Simulation summary

compound & system & functional & lattice constant a [Å] & lattice constant b [Å] & height between the outermost atoms [Å] \\
\hline
Bi2Sb2SeTe5 & sheet & GGA-PBEsol & 4.245 & 7.349 & 7.495 \\